First-principles data

| Compound | Symmetry | Case | Functional | Proportion of lattice thermal conductivity due to interband phonon tunnelling at 300 K (Boltzmann transport, HSE06, modified mass for one element) [%] | HSE06-BTE ratio of four-phonon to total scattering for heat-conducting modes at T = 300 K, with the mass of one atomic species altered [%] | κL-weighted median phonon MFP at 300 K (HSE06 BTE, one element's atomic mass modified) [nm] | κL along a at 300 K (HSE06 BTE, one element's mass changed) [W/m-K] | Lattice thermal conductivity along the b axis at 300 K from the Boltzmann transport equation in HSE06 with the atomic mass of one element changed [W/m-K] | κph parallel to c at 300 K from the Peierls–Boltzmann equation at the HSE06 level, with one element assigned a different mass [W/m-K] |
|---|---|---|---|---|---|---|---|---|---|
| Be2AlPN4 | I-42m, No. 121 | temperature: 300, mass of: Be, mass: 28.0 | Boltzmann equation in the hybrid HSE06, with Be's mass set to 28 | 0.21 | 1.9 | 124.7 | 82.86 | 82.86 | 70.94 |